Simulation summary

With r²SCAN+U, we obtain for Cr3 O5 [C2/c, no. 15] a mean atoms-in-molecules (AIM) basin volume for Cr of 7.4 Å3 and a mean atoms-in-molecules (AIM) basin volume for O of 11.4 Å3.
Calculations on Cs1 P2 S7 Sc1 [C2, no. 5] with r²SCAN+rVV10 yield an effective mass of holes at an angle of 9° to [101̄] of 1.5 m₀, an effective mass of holes at an angle of 7° to [101] of 3.1 m₀ and a hole effective mass along [010] of 4.0 m₀.
With r2SCAN, we obtain for Ca1 Mn1 O1 Se1 [Pca2₁, no. 29] an electric field gradient (EFG) Vzz at selenium nuclei of 5.29 ×10²¹ V/m² and a ηQ(Se) of 0.33.
Calculations on La2O2Te [P63/mmc] with r²SCAN shifted to the HSE06 gap yield a calculated onset–gap separation (E_onset − E_gap) of 0.40 eV, a direct absorption onset at α = 10 μm⁻¹ of 3.26 eV, a direct contribution to the absorption coefficient at 589 nm of 0.18 per μm and an ideal solar cell efficiency for a 0.5 μm thick absorber with direct absorption only of 13.3 %.
With r2SCAN, we obtain for Al2 Ir1 Sr2 [R3̄m, no. 166] an average volume per atom of 30.5 Å3/atom.
With r2SCAN, we obtain for Ca1 La5 Pt6 [Immm, no. 71] a density of states at the Fermi level of 0.53 per eV per atom.
With r2SCAN, we obtain for Ge2 Ir3 Y1 [P6/mmm, no. 191] a DOS at EF with SOC of 0.25 per eV per atom.
Calculations on Au1 C2 Hf4 Sb1 [P6̄m2, no. 187] with r2SCAN yield a Hf 5d contribution to N(EF) in states per eV per Hf atom of 0.74, an Au 5d contribution to N(EF) in states per eV per Au atom of 0.12, a C 2p contribution to N(EF) in states per eV per C atom of 0.15, a Sb 5s contribution to N(EF) in states per eV per Sb atom of 0.012 and a Sb 5p contribution to N(EF) in states per eV per Sb atom of 0.39.
Calculations on Ba3 Na1 S6 U1 [R3̄c, no. 167] with r²SCAN+rVV10 yield an energy above the hull (EAH) of 0.0 meV/atom, a crystal binding energy relative to isolated atoms of 5.09 eV atom⁻¹, a crystallographic density Dx of 4.69 g/cm^3 and a SOC-corrected formation energy of -2.162 eV atom⁻¹.
Calculations on Cu4 F6 O1 [P1, no. 1] with r2SCAN yield a closest Cu–F contact distance of 1.89 Å and a closest Cu–O contact distance of 1.91 Å.
With r2SCAN, we obtain for Pt1 Sn1 Y2 [P2₁/m, no. 11] a real part of the dielectric constant at a wavelength of 633 nm of -1.2 and a dielectric loss factor ε″ at 633 nm wavelength of 19.
With r²SCAN with spin–orbit coupling, we obtain for Cd1 Cl6 [P1̄, no. 2] a magnitude of the valence-band spin splitting of 0.00 meV, a linear-in-k valence-band spin-splitting parameter of 0.00 eV Å, a magnitude of the conduction-band spin splitting of 0.00 meV and a SOC-induced spin-splitting parameter α (conduction band) of 0.00 eV Å.